DFT results

Calculations on the reaction GeCl2(g) + Cl* → GeCl3* (insertion in a surface bond) at a surface Si atom on Cl-passivated Si(110) (periodic surface cell, 1.25 nm²) with rev-vdW-DF2//r²SCAN+rVV10 (remark: not checked against measurements; includes the strain of a crowded layer) yield a transition-state energy relative to the adsorbed state of 1.90 eV, an E$_{TS}$ relative to separated reactants of 1.50 eV, a reverse barrier of 1.11 eV and an effective energy barrier (largest climb from any state to any later state on the path) of 1.90 eV.
With scalar-relativistic r²SCAN, we obtain for an isolated Ge⁰–Cs⁰ atom pair (lowest-energy state found, with respect to the isolated atoms) (remark: not checked against measurements) an E$_{int}$ at R = 1.3 Å of 63.93 eV, an E$_{int}$ at R = 1.4 Å of 44.22 eV, an E$_{int}$ at R = 1.5 Å of 30.53 eV, an E$_{int}$ at R = 1.6 Å of 21.00 eV, an E$_{int}$ at R = 1.8 Å of 9.742 eV and an E$_{int}$ at R = 2 Å of 4.265 eV.
With r²SCAN, we obtain for an O atom (bonded to 1 In, 2 Ga and 1 Zn; 3.54 Å from the defect) at interstitial H (charge +1; as a hydroxyl; nearest metals Ga at 2.3 Å, Ga at 2.4 Å, Zn at 2.6 Å, Zn at 2.6 Å and Ga at 2.9 Å) in InGaZnO$_4$ in the amorphous state (remark: not checked against measurements; a learned potential made the glass; without the cell's charged background, about 0.2 eV higher per unit of positive charge; with the core hole its sign may differ) an O 1s BE shift (initial state only) vs. mean O BE of the defect-free film of 0.49 eV and an initial-state O 1s core-level shift (CLS) from the same atom's binding energy in the pristine structure of 0.13 eV.
Calculations on an ordered alloy formed by replacing 1 out of every 8 Al atoms with Mn in aluminum nitride (space group No. 186) (B4 parent lattice, cell formula Al$_7$MnN$_8$, cell symmetry P3m1, total charge 0, tensile axis [0001], uniaxial stress conditions) with GGA-PBEsol yield a true stress σ at a tensile strain of 15% of 36.9 GPa, a true stress σ at a tensile strain of 17.5% of 38.5 GPa and a true stress σ at a tensile strain of 18.8% of 38.4 GPa.
Calculations on a surface Si atom (bonded to 4 O and H; 1.5 Å below the adsorbate-free surface's top heavy atom) beside intact adsorbed SiHMe3 on amorphous SiO$_2$ after drying, with 1.4 free OH/nm² and exposed, strained Si centers (θ = 0.69 nm⁻²) with r²SCAN+rVV10 (remark: one small patch, and a learned potential made the glass; the surface is metastable, as it has a lower form; at best metastable, as a reacted form is lower) yield a d$_{min}$(Si–O) of 1.68 Å, a longest Si–O bond length of 1.72 Å and a Si–H bond length of 1.70 Å.
With optB88-vdW//rev-vdW-DF2, we obtain for cyclo[CH2CH2CH2CH2CHCH] adsorbed on Si-terminated tetragonal WSi2(112) (remark: the same calculation in rev-vdW-DF2 missed its lab check) a ΔE$_{ads}$ (negative for stable adsorption) of -1.37 eV and a reaction energy of formation from gaseous CH$_4$ and gaseous H$_2$ of 3.84 eV.
Calculations on the gas-phase reaction RuCl3 + H2 → RuHCl2 + HCl with transition-state theory on r²SCAN-D4//PBE0-D3(BJ) (remark: not checked against measurements; the saddle lies below the separated products; oxidative addition wasn't searched) yield a lg(k′/s⁻¹) at 200 °C and 100 Pa coreactant partial pressure, pseudo-first-order of 0.6, a lg(k′/s⁻¹) at 300 °C and 100 Pa coreactant partial pressure, pseudo-first-order of 1.2 and a lg(k′/s⁻¹) at 400 °C and 100 Pa coreactant partial pressure, pseudo-first-order of 1.7.
With HSE06 on r²SCAN geometries, we obtain for a Ga atom (bonded to 4 O at 1.81 to 1.90 Å) in a-In–Ga–Zn–O with cation ratio In:Ga:Zn = 3:1:2 (no defects, quench #5) (remark: such values missed their lab check; a learned potential made the glass) a C_Q(⁷¹Ga) of -13.4 MHz.
With HSE, we obtain for V_O + H near the interface of a-Al$_2$O$_3$ on a-InGaZnO$_4$ (within non-crystalline Al$_2$O$_3$, 0.4 Å from interface no. 2) (remark: one site in one model; one charge is only metastable; the passivant doesn't stay bonded at the defect; includes a wider rearrangement of the stack; an unsure charge correction; this method missed its lab check) a (+3/+2) charge transition level above the VBM of amorphous InGaZnO$_4$ of 4.23 eV and a (+3/+1) charge transition level above the VBM of amorphous InGaZnO$_4$ of 3.21 eV.
Calculations on gaseous InMe(OH2)⁺ (doublet, cation of: aqua(methyl)indium) with ωB97X-D3(BJ) yield an indium–carbon distance of 2.241 Å, an indium–oxygen distance of 2.400 Å and a C–In–O angle of 97 degrees.
Calculations on the gas-phase ion-pair formation e⁻ + Ge(CH2Ph)Cl3 → Ge(CH2Ph)Cl2⁺ + Cl⁻ + e⁻ with r²SCAN-D4//ωB97X-D3(BJ) (remark: not checked against measurements) yield a thermodynamic threshold (T = 0 K) of 7.64 eV.
Calculations on the reaction SiH2N(CH3)2* → N(CH3)2* + SiH2* on Ru/Si-terminated CsCl-type RuSi(110) with harmonic transition-state theory on r²SCAN+rVV10//rev-vdW-DF2 (remark: the same calculation in rev-vdW-DF2 missed its lab check on barriers; the saddle has no imaginary mode on a rigid slab) yield a log10 k$_{fwd}$ (s⁻¹) at 200 °C of 1.2, a log10 k$_{fwd}$ (s⁻¹) at 300 °C of 3.3, a log10 k$_{fwd}$ (s⁻¹) at 400 °C of 4.9 and a common logarithm of the rate constant of the back reaction in s⁻¹ per site, at 300 °C and unit coverages of 12.0.
With r²SCAN-D4//ωB97X-D3(BJ), we obtain for the gas-phase dissociative ionization e⁻ + Rh(C5Me5)(CO) → Rh(C5Me5)⁺ + CO + 2 e⁻ (remark: not checked against measurements; a ground state's spin is unsure) a thermodynamic threshold (T = 0 K) of 7.93 eV.
With rev-vdW-DF2, we obtain for MeSH adsorbed on bare W(110) (intact molecule, surface coverage 0.88 nm^-2) (remark: the same calculation in r2SCAN+rVV10 missed its lab check; at best metastable, as a reacted form is lower in r2SCAN+rVV10) a binding energy to the surface (negative if bound) of -1.66 eV.
With LDA, we obtain for Pca2_1 HfO$_2$:(Y,Ti) with 6.25% Y and 3.12% Ti on the cation sublattice and 1.56% charge-compensating V_O on the O sublattice (no applied stress, one quasirandom Hf$_{29}$Y$_2$TiO$_{63}$ supercell, single-domain homogeneous reversal, Pbcm-mediated, O crossing from one side of the cation planes to the other) (remark: not checked against measurements) a barrier height for polarization switching of 153.6 meV per formula unit, an E$_{reversed}$ − E$_{initial}$ (dopants fixed in place) of 5.5 meV per formula unit and a spontaneous polarization P$_s$ (half the switched charge along c) of 67.7 μC cm⁻².
Calculations on gaseous SiCl3(OAc)⁺ (doublet, cation of: (acetato)trichlorosilane) with ωB97X-D3(BJ) yield a minimum center–ligand bond length r(Si–Cl) of 1.975 Å, a longest centre–ligand distance r$_{max}$(Si–Cl) of 2.044 Å, a minimum center–ligand bond length r(Si–O) of 1.716 Å, a longest centre–ligand distance r$_{max}$(Si–O) of 3.018 Å, a min ∠Cl-Si-Cl of 112 degrees and a largest chlorine–silicon–chlorine bond angle of 116 degrees.